1. Cs2SrSn2Se2S2 (C2/m): SCAN (remark: doubtful: it includes the strain energy of another functional's geometry) mixing enthalpy with respect to C2/m Cs2SrSn2Se4 and C2/m Cs2SrSn2S4 -0.930 meV per atom